| compound | space group | case | theory | conduction-band effective mass [m_e] |
|---|---|---|---|---|
| Ge3Bi2Te6 | R-3m | - | r2SCAN | 0.12 |
| SrIn2O4 | I4/mmm | - | r²SCAN+D3(BJ) | 0.26 |
| Rb2K2ZnBi2 | R-3m | - | N12 | 0.16 |
| beta-CuCNS | R3m | -1.6% uniaxial strain along [11-20] | HSE06 | 0.51 |
| Ge4H8N2S2 | C2/c | - | HLE16 | 0.71 |
| HfZnO3 | R-3 | at 6 GPa | PBEsol | 0.39 |
| BiCd2AcO6 | R3 | - | PBEsol | 0.25 |
| Zn3Mg2O5 | Imm2 | -1.5% biaxial strain in the (001) plane | r2SCAN | 0.28 |